Calculated properties

RPBE predicts that a single Ag adatom on Pt(111) under 1.5% of biaxial compression (remark: not checked against measurements) has a lowest hopping diffusion barrier of 0.090 eV.